{"formula": "CuNi40IrTe32(001) slab", "sg": "Pm", "xc": "r²SCAN", "surface energy [J/m2]": 0.2}
{"formula": "Ir3AlSi3", "sg": "P41", "case": "(110) surface", "xc": "GGA-PBEsol", "surface energy [J/m2]": 2.2}
{"formula": "In4GeS4(111) slab", "sg": "Pa-3", "xc": "r²SCAN", "remark": "may be polar", "surface energy [J/m2]": 0.7}
{"formula": "PtRhO4(10-2) slab", "sg": "P2/m", "xc": "r²SCAN", "surface energy [J/m2]": 1.7}
{"formula": "Au5Zn(40-3) slab", "sg": "C2/m", "xc": "DFT-LDA", "surface energy [J/m2]": 1.1}
{"formula": "YMgAlGeO6", "sg": "P21/c", "case": "(110) surface", "xc": "r²SCAN", "surface energy [J/m2]": 1.2}
{"formula": "Ti2TaMoC4", "sg": "P63/mmc", "case": "(10-11) surface", "xc": "r²SCAN", "surface energy [J/m2]": 2.7}
{"formula": "Hf3BN(10-2) slab", "sg": "P2_1/m", "xc": "r²SCAN", "surface energy [J/m2]": 2.2}
{"formula": "GeO2(110) slab", "sg": "I-42d", "xc": "r²SCAN", "surface energy [J/m2]": 0.5}
{"formula": "Ce2Os3Si(01-12) slab", "sg": "R-3m", "xc": "r²SCAN", "surface energy [J/m2]": 1.6}
{"formula": "Tm3BO6(021) slab", "sg": "Cmc2_1", "xc": "r²SCAN", "surface energy [J/m2]": 1.1}
{"formula": "YScSe3", "sg": "Fddd", "case": "(010) surface", "xc": "r²SCAN+rVV10", "surface energy [J/m2]": 0.6}
{"formula": "B3AsP2", "sg": "Cmc21", "case": "(010) surface", "xc": "r²SCAN+rVV10", "surface energy [J/m2]": 1.7}
{"formula": "TaPt2S4(11-2) slab", "sg": "C2/m", "xc": "r²SCAN+rVV10", "remark": "perhaps lowered by a distortion", "surface energy [J/m2]": 0.2}
{"formula": "LiSbTe2(10-14) slab", "sg": "R-3m", "xc": "r²SCAN", "surface energy [J/m2]": 0.2}
{"formula": "InGaI3(10-1) slab", "sg": "P2_1/c", "xc": "r²SCAN+rVV10", "surface energy [J/m2]": 0.2}
{"formula": "Bi2SeS3", "sg": "Cmc21", "case": "(131) surface", "xc": "r²SCAN+rVV10", "surface energy [J/m2]": 0.5}
{"formula": "GaVSiO5", "sg": "Pnma", "case": "(010) surface", "xc": "r²SCAN", "surface energy [J/m2]": 0.9}
{"formula": "La3GeC(101) slab", "sg": "Pnma", "xc": "r²SCAN", "surface energy [J/m2]": 0.9}
{"formula": "CrBO3(10-14) slab", "sg": "R-3c", "xc": "r²SCAN+U", "surface energy [J/m2]": 1.2}
{"formula": "ScAlO3 perovskite", "sg": "Pnma", "case": "(112) surface", "xc": "r²SCAN", "surface energy [J/m2]": 1.7}
{"formula": "MnMoO4(110) slab", "sg": "C2/m", "xc": "r²SCAN+U", "surface energy [J/m2]": 0.4}
{"formula": "Y12BiTa3O28(101) slab", "sg": "P2", "xc": "r²SCAN", "surface energy [J/m2]": 1.0}
{"formula": "TiTa3Si2(112) slab", "sg": "F222", "xc": "r²SCAN", "surface energy [J/m2]": 2.8}